Calculated properties

## cuprous oxide (Cu2O) (space group Pn-3m, No. 224), +3% (111) biaxial strain, out-of-plane dimension fixed
PBE0 results
remark: doubtful: it includes the strain energy of another functional's geometry
energy relative to the unstrained cell: 18.79 meV/atom

## Mo2ReS3Se3, two-dimensional structure, -1% in-plane biaxial strain
MACE-MPA-0 (machine-learned potential) results
energy relative to the unstrained cell: 3.553 meV/atom
mean in-plane stress, positive in tension: -1.879 N/m